When Sn4S7Se (R3m) (+2.4% biaxial strain in the (0001) plane) is calculated with PBEsol, the a is 7.572 angstrom, the unit-cell edge length c is 17.71 angstrom, the ρ<sub>calc</sub> is 4.409 g/cm³, the avg. NN distance r<sub>NN</sub> is 2.591 angstrom, the distance from selenium to the closest atom in its first coordination shell is 2.718 angstrom and the distance from selenium to the furthest atom in its first coordination sphere is 2.718 angstrom.
When trigonal ordered GaTe<sub>0.75</sub>Se<sub>0.25</sub> (#164) (P-3m1 order with 17% unlike pairs) is calculated with r²SCAN+D3(BJ), the heat of formation is -0.46 eV per atom.
We ran PBEsol on Mg4AsCl5 (P-62m) and found that its mean atomic volume is 24.9 Å³/atom.
When orthorhombic SrHfO<sub>3</sub> (strontium hafnate) (#63) (+1% uniaxial strain along [100], other dimensions held) is calculated with HSE06@PBE, the calculated bandgap energy is 5.72 eV. Experimentally, unstrained SrHfO3 (cubic perovskite, Pm-3m) has a band gap of 6.1 eV.